DFT results

RPBE//rev-vdW-DF2 gives the reaction Ru(cymene)(chd)* → Ru(cyclo[CH2CHCHCHCHCH])(cymene)* + H* on Ru(0001) precovered with 0.6 cymene per nm² (1.59 nm² cell, chd: 1,3-cyclohexadiene, cymene: p-cymene) (remark: the top lies below the separated reactants or products) an energy of the transition state less that on the clean surface, both relative to the gas of 0.34 eV. rev-vdW-DF2 predicts that the reaction MoO2(acac)2* → MoO(acac)2* + O* on Mo(110) precovered with 9.1 H per nm² (1.75 nm² cell, acac: acetylacetonate) (remark: this method missed its lab check on clean surfaces' barriers; the barrier may be too high, as the path starts above the reactants' lowest state; only an estimate, as no saddle converged; it binds differently on the clean surface) has an energy of the transition state less that on the clean surface, both relative to the gas of 0.86 eV.